compound	space group	system	theory	remark	result
quartz (SiO2)	P3_221, #154	Al on the Si site neighboring F on the O site, charge -1, spin 1/2, about C1 symmetry, nucleus: Al with 3 O at 1.71 to 1.73 Å and 1 F at 1.76 Å, part of the defect, 2.97 Å from the atom with the most spin	HSE06	this charge is never the stable one; the isotropic part lacks core polarization	smallest-magnitude principal component of A(²⁷Al) 3.86 MHz; ²⁷Al principal hyperfine constant A_ii (middle in magnitude) 4.09 MHz; ²⁷Al principal hyperfine constant A_ii (largest in magnitude) 11.5 MHz
C11b WSi2 with S substituted on Si sites at the (114)[1-10] symmetric tilt grain boundary	-	0.82 nm² per solute atom	r²SCAN	not checked against measurements	minimum segregation energy over all sites, relative to a substitutional site in bulk WSi2 (negative if bound) -1.58 eV
wurtzite GaN	P63mc	interstitial Ni, net spin 1 μB at charge +1 and 0 μB at charge 0	DD-r²SCAN	such values missed their lab check	photoluminescence linewidth at 0 K for recombination of a valence-band hole with the defect in charge state 0 0.35 eV
bare rutile TiO2(110)	-	ligand transfer O* + CCl4 → O-CCl3* + Cl*, which hands Cl to a top Ti atom (originally bonded to 5 O), 1.15 nm² cell	r²SCAN+rVV10	not checked against measurements; other bonds change too; sensitive to the slab's thickness	ΔE from the separated reactants to the product -2.71 eV
SiH3(NMe2) adsorbed on hydroxylated wurtzite ZnO(0001), with 5.6 bridging OH per nm²	-	adsorbed as the whole molecule, 0.92 per square nanometre	HSE06-D3//r²SCAN+rVV10	not checked against measurements; the slab has an unscreened polarization field; a bond of the surface opens	ΔE_ads (negative means binding) -1.91 eV
gaseous Ni2(C5H5)2(CO)2	-	from the crystal with space group P-1, 4 formula units per primitive cell, an ordered model of a disordered crystal	r²SCAN on an unrelaxed geometry taken from a crystal	-	energy of the S = 1 state relative to the S = 0 state 116 kJ/mol; energy of the S = 2 state relative to the S = 0 state 352 kJ/mol; energy of the S = 3 state relative to the S = 0 state 658 kJ/mol
monoclinic HfO2	P2_1/c, #14	Sr on the Hf site, spin-polarized, total moment 1 μB at charge state +1 and 0 μB at charge state 0, not the lowest-energy structure but a metastable one at charge state 0	HSE06 + one-dimensional multiphonon theory	the host also self-traps holes; from an extrapolated curve; near or past the s-wave limit, so it only shows fast capture; such values missed their lab check badly, and real capture can be far faster	σ_p(T = 300 K) for direct multiphonon capture of a hole at a defect of charge 0 1.1e-14 cm²; σ_p(T = 150 K) for direct multiphonon capture of a hole at a defect of charge 0 9.5e-15 cm²; σ_p(T = 450 K) for direct multiphonon capture of a hole at a defect of charge 0 1.1e-14 cm²; direct multiphonon hole capture coefficient at 300 K for the defect in charge state 0 7e-08 cm³/s; local Arrhenius activation energy of the cross-section for capturing a hole at charge 0, near 300 K 0.01 eV
clean (110) facet of W	-	tetrakis(dimethylamido)hafnium adsorbed on a full inhibitor layer of thiophene (bound by thiophene → C4H4S*; 2.7 per nm²), less one molecule per cell,, 1.48 nm² supercell	transition-state theory on r²SCAN+rVV10	not checked against measurements; with estimated vibrations	molecular desorption activation energy from the local Arrhenius slope at 250 °C 1.01 eV; log10 of the pre-exponential factor for molecular desorption in s⁻¹ at 250 °C 19.1; common logarithm of k_des in s⁻¹ for the molecularly adsorbed species leaving intact at 150 °C 7.0; common logarithm of k_des in s⁻¹ for the molecularly adsorbed species leaving intact at 250 °C 9.3; common logarithm of k_des in s⁻¹ for the molecularly adsorbed species leaving intact at 350 °C 10.9